{"compound": "Ca-Ti co-doped wurtzite AlN with 16.7% Ca and 16.7% Ti on the cation sites", "system": "film orientation (0001), +2% biaxial strain, single quasi-random Al₃₂Ca₈Ti₈N₄₈ supercell, mono-domain", "method": "r²SCAN", "remark": "the same calculation in r2SCAN+rVV10 missed its lab check", "piezoelectric constant d33,f of a clamped film (along its normal) [pm/V]": 8.88}